DFT results

SevenNet-l3i5 (machine-learned potential) gives Hf4CF3 (Pm-3m) an aggregate compressional wave velocity VP of 4.104 km s⁻¹, an aggregate shear-wave velocity VS of 1.546 km s⁻¹ and a θD^el of 222.2 K. r²SCAN gives Zn3Be2S4Se (I-4m2, no. 119) (+2.4% shear deformation between [100] and [001]) a mean NN distance of 2.240 Å, a minimum distance from Be to its nearest neighbors of 2.148 Å and a distance from Be to its farthest first-shell neighbor of 2.260 Å.